Calculated properties

InGa3 in No. 8 | r2SCAN | magnetic moment: 0.00 μ_B/atom
LiLa2VO6 in No. 14 | PBE | calculated band gap: 1.93 eV
MnC3S in No. 25 | r²SCAN+rVV10 | magnetic moment: 0.00 μ_B/atom
AgXeF9 in No. 87 | r²SCAN+D4 | calculated lowest direct bandgap: 2.05 eV